Computed values

compound, space group, theory, result
LiCuO, P42/ncm, HSE, theoretical smallest direct gap 2.74 eV
RaInAlTe4, I-4, HSE06+D3, theoretical smallest direct gap 2.16 eV; ρ_calc 5.78 g/cm3; formation energy with respect to competing phases 63 meV/atom
Hf2As4O13F2, C2, r²SCAN+rVV10, theoretical smallest direct gap 4.96 eV
LiTlO2, R-3m, HSE, theoretical smallest direct gap 2.18 eV
PON, Pca21, HSE, theoretical smallest direct gap 6.12 eV
Cs2CdGeI6, R3m, HSE, theoretical smallest direct gap 2.04 eV
(POBr3)(Br2), P21/m, r²SCAN+D4, theoretical smallest direct gap 2.53 eV
LiFeTeBr, P4/nmm, r²SCAN, theoretical smallest direct gap 0.74 eV
HfOSe, P4/nmm, HSE, theoretical smallest direct gap 1.59 eV
InSI, P3m1, HSE, theoretical smallest direct gap 0.70 eV
MgTiO2, R3m, r²SCANh, theoretical smallest direct gap 2.28 eV; ρ_calc 4.64 g/cm3; formation energy with respect to competing phases 108 meV/atom
Na2MgIn2S5, R3m, r²SCAN, theoretical smallest direct gap 1.06 eV
Na3MoO3F3, R3, HSE, theoretical smallest direct gap 5.75 eV
NaBaScP2, I-4m2, HSEsol, theoretical smallest direct gap 1.22 eV; ρ_calc 3.57 g/cm3
KTl2ScF6, R-3, HSE, theoretical smallest direct gap 5.90 eV
Eu3(PO4)2, R-3m, r²SCAN, theoretical smallest direct gap 0.89 eV
CaBe2AsP, P2/m, HSE, theoretical smallest direct gap 1.27 eV
Na2Se, P4/nmm, HSE, theoretical smallest direct gap 2.64 eV
FrCaI3, P63/mmc, HSE, theoretical smallest direct gap 4.35 eV
PbMn2O3(CO3), P-1, r²SCAN+rVV10, theoretical smallest direct gap 1.57 eV
YVI6, R3, r²SCAN+rVV10, theoretical smallest direct gap 0.50 eV
AgAuPS3, C2, HSE, theoretical smallest direct gap 1.77 eV
Ra2CdBi2, Ibam, HSE, theoretical smallest direct gap 0.60 eV
LiCr2O4, Pmc21, r²SCAN+U, theoretical smallest direct gap 0.11 eV
BaAcScHfO6, P1, r²SCAN, theoretical smallest direct gap 4.58 eV
osarsite (OsAsS), -, HSE, theoretical smallest direct gap 2.16 eV
NaCaYF6, P3, HSE, theoretical smallest direct gap 9.95 eV
RbLaTiO4, P4/nmm, r²SCAN, theoretical smallest direct gap 2.98 eV
LuBrF2, Cmcm, HSE06+D3, theoretical smallest direct gap 5.68 eV; ρ_calc 6.92 g/cm3; formation energy with respect to competing phases 126 meV/atom
CdAl2SeS3, P21, HSE, theoretical smallest direct gap 3.66 eV
ordered NaMg0.5Zn0.5N, P-4m2, r²SCAN, theoretical smallest direct gap 0.87 eV
Ag2SnTe3, Cc, HSE, theoretical smallest direct gap 0.40 eV